First-principles data

Compound, Symmetry, Case, Functional, Remark, Result
"aqueous B(OH)2-OB(OH)2 + HF + H3O⁺ reaction (B–O cleavage, B2O3 cluster model)", -, "associative reaction path, 1 M etchant as a preformed complex, 3 added explicit waters", PBE0-D3(BJ)/SMD//B3LYP-D4, this method missed its lab check; the change with temperature is unreliable, "log₁₀(k_TST/s⁻¹) per bond (80 °C, [preassociated etchant] = 1 M) 3.5"
the reaction CH3C(O)CHCHCHCH* → CH3C(O)CHCHCHC* + H* on Rh(211), -, -, rev-vdW-DF2, -, "C-H bond length in the transition state (breaking bond) 1.38 Å; imaginary frequency of the transition state (magnitude, rigid slab) 249 cm-1; net QTAIM charge on the adsorbate in the transition state -0.76 e; ZPE correction to Ea,fwd -0.16 eV"
gas-phase reaction SiCl3(CH2CH2CH3) + cyclo[OSiH2OSiH2OSiH2] → SiCl2(CH2CH2CH3)(OSiH2OSiH2OSiH2Cl), -, second reactant: a molecular model of a siloxane ring of three Si; surface modeled: silica, ωB97X-D3(BJ), -, reaction entropy change ΔS at 298 K and a pressure of 1 bar -153.9 J/(mol K); ΔZPE of reaction 2.3 kJ mol⁻¹
gas-phase dissociative electron attachment e⁻ + InMe(OAc) → InMe + OAc⁻, -, -, ωB97M-V//ωB97X-D3(BJ), not checked against measurements, thermochemical threshold Eth(0 K) -0.27 eV
Y-doped polar orthorhombic ZrO2 (Pca2₁) with Y on 12.5% of cation sites and charge-compensating vacancies on 3.12% of O sites, -, "(111) epitaxial film, +2% biaxial strain, alloy modeled by one Zr28Y4O62 SQS", HSE06 on r2SCAN+rVV10 geometries, not checked against measurements; the polar phase is strongly distorted; a more distorted form of the stress-free polar phase is lower, calculated energy gap (counting any defect levels) 5.02 eV
a-InGaZnO4 obtained at a quenching rate of 270 K ps⁻¹, -, "In atom (neighbours O at 2.16, 2.23, 2.25, 2.32 and 2.34 Å; nearest metal Ga at 2.97 Å; 2.08 Å from the defect) with the most spin in its sphere at an O vacancy (charge +1; the missing O was bonded to 3 In and 1 Ga; nearest metals In at 2.1 Å, In at 2.3 Å, Ga at 2.7 Å, In at 2.8 Å and In at 3.6 Å)", HSE06 on r2SCAN geometries, a learned potential made the glass; it may ionize in a larger cell; this form is never the stable one in HSE06, s-orbital spin population in the atom's PAW sphere 0.197 electrons; p-electron spin moment of the atom within its PAW sphere 0.074 electrons; d contribution to the atomic spin moment inside the PAW sphere 0.003 electrons
isolated neutral Ga–Hg diatomic system, -, for the lowest-energy unrestricted determinant found, scalar-relativistic r2SCAN, -, spin-squared expectation value ⟨S²⟩ at 0.8 Å 0.76; spin-squared expectation value ⟨S²⟩ at 0.9 Å 0.75; spin-squared expectation value ⟨S²⟩ at 1 Å 3.76; spin-squared expectation value ⟨S²⟩ at 1.1 Å 3.76; spin-squared expectation value ⟨S²⟩ at 1.2 Å 3.76; spin-squared expectation value ⟨S²⟩ at 1.3 Å 0.76
"aqueous conversion of [Bi(CH3N5)(OH)(H2O)5]²⁺ (distorted pentagonal bipyramidal, singlet, ligand bound by 1 ring N, protonated at ring N) to [Bi(CH3N5)(OH)(H2O)3]²⁺ (square pyramidal, singlet, ligand bound by 1 ring N, protonated at ring N)", -, "balanced by liquid water; ligand, in any protonation state: 5-aminotetrazolate", ωB97M-V/SMD//B3LYP-D4 with no outer waters, not checked against measurements, standard-state Gibbs free energy change (25 °C) -7.7 kJ mol⁻¹
hexagonal ZnO (P63mc) with F substituting for 2.78% of the O atoms (1.2×10²¹ cm⁻³), -, "regular array of uncharged dopant atoms, r2SCAN-optimized cell of the undoped host, site point group 3m", r2SCAN, not checked against measurements, ⟨dNN⟩ around F 2.160 Å; shortest nearest-neighbour bond length at the fluorine atom 2.153 Å; maximum nearest-neighbour distance of F 2.182 Å; magnitude of the F off-centring from the lattice site 0.00 Å; mean undoped-host bond length at the substitution site 1.973 Å
CH3CC on Si-terminated CoSi2(111), -, -, RPBE//rev-vdW-DF2, the same calculation in rev-vdW-DF2 missed its lab check, E_form using CH4 gas and H2 gas as references 4.50 eV
the reaction CH3O* → HCHO* + H* on Mo/N-terminated β-Mo2N(001), -, -, harmonic transition-state theory on RPBE//rev-vdW-DF2, -, log10 of the forward rate constant in s⁻¹ at 200 °C 3.7; log10 of the forward rate constant in s⁻¹ at 300 °C 5.2; log10 of the forward rate constant in s⁻¹ at 400 °C 6.2; log10 of the backward rate constant in site⁻¹ s⁻¹ at 300 °C and unit coverages 4.9
C, "Fd-3m, no. 227", "substitutional Zn dopant (ZnC), defect charge of -2", r2SCAN, such values missed their lab check, "initial-state C 1s core-level shift (CLS) in binding energy vs. pristine bulk, mean over 4 atoms 1.8 Å from the defect centre -4.23 eV; initial-state C 1s core-level shift (CLS) in binding energy vs. pristine bulk, mean over 11 atoms 2.6 Å from the defect centre -1.75 eV"
C solute at the (11-23)[1-100] STGB in hcp Ru, -, segregant areal density 1.21 nm^-2, PBEsol, the same calculation in r2SCAN missed its lab check, solute segregation energy from its most stable site in bulk Ru to the most favourable segregation site (negative for exothermic segregation) -1.27 eV
Si-terminated PtSi(011) slab (axes b < a < c) carrying adsorbed CCCCC, -, -, r2SCAN+rVV10//rev-vdW-DF2, the same calculation in rev-vdW-DF2 missed its lab check, E_form using CH4 gas and H2 gas as references 11.01 eV
gaseous FeH(CO)2, -, name: dicarbonylhydridoiron, ωB97X-D3(BJ), a ground state's spin is unsure, distance between the iron and hydrogen atoms 1.636 Å; shortest central atom–ligand distance d(Fe–C) 1.922 Å; maximum centre-to-ligand Fe–C distance 1.959 Å; C–Fe–C valence angle 112 deg; smallest angle subtended at iron by its carbon and hydrogen neighbours 105 deg; max. bond angle C-Fe-H 143 deg
"methylated amorphous SiO2 (a model of SiOCH), with 2.8 Si-CH3 and 1.4 OH per nm²", -, "reaction O-[C3H9Si]* + Ru(EtCp)2 → O-Ru(EtCp)* + [C3H9Si]EtCp (Ru(EtCp)2 = bis(ethylcyclopentadienyl)ruthenium) at a full inhibitor layer of hexamethyldisilazane (bound by SiMe3(NHSiMe3) + H* → SiC3H9* + SiC3H11N; 0.7 per nm²), 1.45 nm² cell, gas at 10 Pa", transition-state theory on ωB97M-V//r2SCAN+rVV10, "not checked against measurements; from a constrained structure, not a true saddle; one patch of a glass that a learned potential made; the slab may have a lower form; with estimated vibrations", log10 of the rate constant from the adsorbed state in s⁻¹ at 250 °C -29.1
"amorphous multicomponent oxide with In, Ga and Zn cations in a mole ratio of 4:2:3", -, "Zn atom (with a share of the trapped electrons; neighbours O at 1.92, 2.01 and 2.09 Å; nearest metal In at 2.65 Å; 4.87 Å from the defect) at interstitial H (charge -1; as a hydroxyl; nearest metals In at 2.6 Å, In at 2.8 Å, Zn at 2.8 Å, In at 2.9 Å and Zn at 3.0 Å)", LAK ΔSCF on r2SCAN geometries, "not checked against measurements; a learned potential made the glass; it may ionize in a larger cell; metals trap two of the electrons, and in HSE06 such forms are almost never as stable as charge +1; without the cell's charged background, about 0.2 eV higher per unit of positive charge", Zn 2p core-level binding energy shift relative to the Zn average in the defect-free film -0.23 eV
fluorinated bixbyite In2O3(111) with 3.4 F/nm², -, "reaction In* + 3 F* + CO(g) → In vacancy + InF3(CO)(g) at a top In atom (originally bonded to 3 O and 3 F), surface unit cell of 1.78 nm²", HSE06-D3(BJ)//r2SCAN+rVV10, not checked against measurements, overall reaction energy per atom removed 5.67 eV
NiAl3, "Pnma, no. 62", Al-rich by 0.2 at.%, PBEsol + dilute-defect thermodynamics, the same calculation in r2SCAN missed its lab check on diffusion in compounds; a lower path may exist, "Ea = E_f + Em for diffusion along [010] mediated by Al antisite-vacancy pairs at 300 °C, effective value 2.32 eV; Ea = E_f + Em for diffusion along [010] mediated by Ni antisite-vacancy pairs at 300 °C, effective value 5.34 eV"
MeSO3H adsorbed on bare Mo(110), -, "molecular adsorption, coverage 0.89 nm⁻²", rev-vdW-DF2, "at best metastable, as a reacted form is lower in r2SCAN+rVV10", closest bonding distance of adsorbate O to surface Mo 2.32 Å
gas-phase conversion of Co(CH2CHCH2)(CO)3 to CoCl(CO)3 via protonolysis by HCl with release of CH3CHCH2, -, -, r2SCAN-D4//ωB97X-D3(BJ), the same calculation in ωB97M-V missed its lab check on transition metals' reaction enthalpies, 298 K reaction enthalpy -5.6 kJ mol⁻¹
Tl2Ba, "P6_3/mmc, no. 194", crystal structure from r2SCAN, PBEsol + Boltzmann transport with a constant mean free path, the same calculation in r2SCAN missed its lab check; the mean Hall coefficient's sign depends on the scattering that is assumed, nH(295 K) from the magnitude of the mean Hall coefficient 0.162 ×10²² cm⁻³; Hall mobility per nm of mean free path at 295 K 5.15 cm²/Vs
HfO2, -, "recoil event initiated on the oxygen sublattice, monoclinic baddeleyite structure, axes a < b < c, β = 99°, bonded to 4 Hf, 192-atom cell at 0 K, kicked along [0.17 -1 0.28], 30° from pointing at a bonded neighbour, on a line that passes 1.1 Å from the Hf atom 1.9 Å ahead, one trajectory after a recoil of 35.7 eV", RPBE on r2SCAN geometries, not checked against measurements, maximum potential energy along the trajectory relative to the perfect crystal 23.35 eV
"amorphous multicomponent oxide with In, Ga and Zn cations in a mole ratio of 1:3:2", -, "Ga atom (bonded to 4 O at 1.82 to 1.94 Å), defect-free, melt-quenched sample 1", r2SCAN with semicore states, such values missed their lab check; a learned potential made the glass, ⁷¹Ga C_Q -22.0 MHz